Simulation summary

compound  space group  system  functional  remark  result
Fe5Co2Pt2Ni  P4mm  (110) surface, 5.7 Å film  hybrid DFT (HSE06)  doubtful: it includes the strain energy of another functional's geometry  surface energy 2.2 J/m2
Hf2CSn  R-3m  neutral Hf vacancy, 28-atom cell  DFT (PBEsol)  -  density of states within about 0.4 eV of the Fermi level 0.336 states/eV per atom
Ga3Al3NP3As2  #6  -  PET-MAD-S 1.6 (machine-learned potential)  -  energy of formation -0.5 eV/atom
CoRuSrO6  #149  point defect H_i (q = 0), 27-atom cell  PBEsol+DMFT  -  largest lasting moment of a d shell in the paramagnet 1.406 μB; largest instantaneous moment of a d shell 2.060 μB
AlGa3N2P2  #1  -  r2SCAN+SOC  -  calculated gap between filled and empty levels 0.000 eV
SnCu2Sc2 (110)  #65  11.9 Å film  PET-OMat-S (machine-learned potential)  -  surface energy 1.4 J/m2
PtTi3O  #140  -  hybrid DFT (HSE06)  -  density of states within about 0.4 eV of the Fermi level 0.682 states/eV per atom; elastic constant C11 206.7 GPa; elastic constant C12 270.1 GPa; elastic constant C13 165.3 GPa; elastic constant C33 285.8 GPa; elastic constant C44 -15.53 GPa
HPbOI  C2/m  neutral I vacancy, 32-atom cell, from the pure elements  hybrid DFT (HSE06)  doubtful: it includes the strain energy of another functional's geometry  defect formation energy 2.8 eV